## MoB2S4 [#156]
DFT-HSE06 results
calculated VBM–CBM gap: 1.90 eV

## BeSiB2N4 [I-4]
DFT-HSE06 results
calculated VBM–CBM gap: 4.81 eV

## BiAsS4 [P4/n]
HSE06+D3 results
calculated VBM–CBM gap: 1.92 eV

## pyrochlore gadolinium titanate
DFT-HSE06 results
calculated VBM–CBM gap: 4.42 eV
lab value: band gap 3.5 eV (cubic pyrochlore)

## barium dibromide (BaBr2) [#164]
DFT-HSE06 results
calculated VBM–CBM gap: 5.45 eV

## argentous fluoride (AgF) [#63]
rev-vdW-DF2 results
calculated VBM–CBM gap: 0.00 eV
lab value: AgF (Fm-3m): band gap 2.8 eV

## MgGeAs2 [I-42d]
r²SCAN+rVV10 results
calculated VBM–CBM gap: 1.26 eV

## FrRbS [#62]
DFT-HSE06 results
calculated VBM–CBM gap: 2.82 eV